First-principles data

Within AM05, HfPd₄Pt₂Zr (P4/mmm) (under biaxial strain of +0.8% in the (110) plane) (remark: doubtful: the average over energy may be far from the value at the Fermi level itself, and can even change the other way) is found to have a mean density of states in a window of roughly ±0.2 eV centred on EF of 0.299 states/eV per atom.
Within r²SCAN+D3(BJ), I₂La₂Pb (R3̄m) (under biaxial strain of +0.5% in the (001) plane) is found to have a volume per atom of 41 Å3/atom.
CoIrNi (P3m1) was studied in SevenNet-0 (machine-learned potential), where its frequency of the lowest Γ-point optical mode (negative values denote imaginary frequencies) equals 90.03 cm^-1.
Within PBEsol, Cd3ZnS2Te2 (R3m) (+0.5% biaxial strain in the (0001) plane) is found to have an energy relative to the unstrained structure of 0.389 meV/atom and a half-trace of the in-plane stress tensor (compression negative) of 0.450 GPa.
Within EAM (force field), Mo6Pt7 (R-3m) is found to have a frequency of the lowest Γ-point optical mode (negative values denote imaginary frequencies) of 40.11 cm^-1.
Within HSE06, Ge₃Mg₃Pd₂Ru (P6̄2m) is found to have a computed band-gap energy of 0.0 eV.
CsKPdSe₂ (Imm2) was studied in DD-RSH-CAM+SOC, where its computed band-gap energy equals 2.2 eV.
Cu₂Se₃Si (Cc) (-2.4% equibiaxial strain in (010), other strain components zero) was studied in PBEsol, where its CBM effective mass equals 0.08 m_0.